First-principles data

Crystal; Case; Theory; Remark; Result
gaseous HfCp2Cl; name: chlorobis(cyclopentadienyl)hafnium; PBE0-D3(BJ)//ωB97X-D3(BJ); not checked against measurements; "vertical ionization energy 5.95 eV; adiabatic ionization energy (AIE) 5.90 eV; vertical electron affinity 0.18 eV; EA_ad 0.39 eV; anion VDE 0.50 eV"
gaseous Fe(CO)3(N2); name: tricarbonyl(dinitrogen)iron; B2GP-PLYP-D3(BJ)//ωB97X-D3(BJ); "not checked against measurements; spin-contaminated"; "vertical ionization energy 7.59 eV; vertical electron affinity 0.66 eV; EA_ad 1.63 eV; anion VDE 1.63 eV"
gaseous ZnEt(OSiMe3); name: ethyl(trimethylsiloxo)zinc; r2SCAN-D4//ωB97X-D3(BJ); not checked against measurements; "vertical ionization energy 8.84 eV; adiabatic ionization energy (AIE) 8.45 eV"
gaseous SeO; name: selenium monoxide; B2GP-PLYP-D3(BJ)//ωB97X-D3(BJ); not checked against measurements; "vertical ionization energy 9.86 eV; adiabatic ionization energy (AIE) 9.88 eV; vertical electron affinity 1.16 eV; anion VDE 1.37 eV"